DFT results

DFT-LDA gives Al2NP (P-6m2) a lowest q = 0 optical phonon frequency ν_opt (minus sign if imaginary) of -309.4 cm-1.
r2SCAN meta-GGA predicts that wurtzite boron monophosphide (P6_3mc, no. 186) ((0001) in-plane biaxial strain of +0.5%) has a lowest q = 0 optical phonon frequency ν_opt (minus sign if imaginary) of 223.8 cm-1.
PET-OMat-S+D3(BJ) (machine-learned potential) predicts that trigonal Al1 N2 Y1 (P3m1, no. 156) has a lowest q = 0 optical phonon frequency ν_opt (minus sign if imaginary) of 39.11 cm-1.
SevenNet-l3i5 (machine-learned potential) gives monoclinic Hf1 O7 Sc2 Si1 (Cm, no. 8) a lowest q = 0 optical phonon frequency ν_opt (minus sign if imaginary) of 96.41 cm-1.
Stillinger-Weber (force field) predicts that tetragonal ordered ZnS0.5Se0.5 (P-4m2, no. 115) ((001) in-plane biaxial strain of +0.5%) has a lowest q = 0 optical phonon frequency ν_opt (minus sign if imaginary) of 138.6 cm-1.
WC predicts that trigonal Bi1 Cu1 F1 N1 (P3m1, no. 156) has a lowest q = 0 optical phonon frequency ν_opt (minus sign if imaginary) of 15.39 cm-1.
DFT (PBE) gives SiSnO4 (Cmmm) a lowest q = 0 optical phonon frequency ν_opt (minus sign if imaginary) of 142.2 cm-1 and an average high-frequency dielectric constant of 4.156.
DFT (PBEsol) predicts that orthorhombic ordered Sn0.125Si0.875 (Amm2, no. 38) has a lowest q = 0 optical phonon frequency ν_opt (minus sign if imaginary) of 56.06 cm-1.
DFT (PBEsol) gives cubic Cd2 Nb1 O6 Y1 (Fm-3m, no. 225) a lowest q = 0 optical phonon frequency ν_opt (minus sign if imaginary) of -312.4 cm-1.
BLYP predicts that rocksalt lithium chloride (uniaxially strained by +2% along [111]) has a lowest q = 0 optical phonon frequency ν_opt (minus sign if imaginary) of 102.1 cm-1.
PET-OMat-S (machine-learned potential) gives cubic Fe1 Nb4 S8 (F-43m, no. 216) a lowest q = 0 optical phonon frequency ν_opt (minus sign if imaginary) of 33.30 cm-1.
SevenNet-0 (machine-learned potential) gives RbIF2 (R-3m) a lowest q = 0 optical phonon frequency ν_opt (minus sign if imaginary) of 50.98 cm-1.